Simulation summary

- N dangling bond (backed by two Si) near the interface of SiO2 on Si3N4 (model 2), 2.9 angstroms inside the Si3N4 (amorphous) from interface 2: HSE06 hybrid DFT (remark: one site in one model; shallow levels aren't counted) preferred charge state for a Fermi level at the valence band top of amorphous Si3N4 0.00 e, stable charge q with the Fermi energy at the amorphous Si3N4 conduction-band edge -1 e